First-principles data

At the r2SCAN+rVV10 level, the reaction Cl(g) + H* → HCl(g) (abstraction by a radical) at a surface Sn atom next to Ge on hydrogen-passivated germanium (001) surface with 2×1 periodicity (2.56 nm² cell) shows a change in zero-point energy from the separated reactants to the separated products of 0.01 eV.